Within r2SCAN on r2SCAN+rVV10 geometries, a surface Co atom (bonded to H and 9 Co; level with the adsorbate-free surface's top heavy atom; one of 3 alike) beside reacted HCl (split into Cl (on Co) and H (on Co)) on pristine cobalt (0001) substrate (coverage 1.19 per nm²) (remark: other products may be lower) is found to have a Bader charge of Co (ground state) of 0.06 e, a Bader charge of Co (with the core hole, counting its charge) of -0.05 e, a local spin moment of Co (ground state) of 1.78 μB and a local spin moment of Co (with the core hole) of 0.47 μB.

Within r2SCAN on r2SCAN+rVV10 geometries, a surface Co atom (bonded to 7 Si, and to O of the adsorbate; 0.5 Å below the adsorbate-free surface's top heavy atom) beside intact adsorbed OH on (111)-oriented CoSi2 with a bare surface ending in the atomic planes Si, Co, Si (coverage 0.91 per nm²) is found to have a Bader charge of Co (ground state) of -0.71 e and a Bader charge of Co (with the core hole, counting its charge) of -0.48 e.